Computed values

Within r²SCAN+rVV10, a polar o-phase (Pca21) ZrO₂ (101) film with 5 layers of metal ions and vacuum on both sides (bare slab, polar direction along c, face labels follow the polarization of the bulk-truncated structure) (remark: not checked against measurements; the film left that phase as it relaxed, and what it became depends on the search) is found to have a mean bond length in cation layer 1 (counted from the polarization's positive face) of 2.078 Å, a mean bond length in cation layer 2 (counted from the polarization's positive face) of 2.103 Å, a mean bond length in cation layer 3 (counted from the polarization's positive face) of 2.121 Å, a mean bond length in cation layer 4 (counted from the polarization's positive face) of 2.104 Å and a mean bond length in cation layer 5 (counted from the polarization's positive face) of 2.078 Å.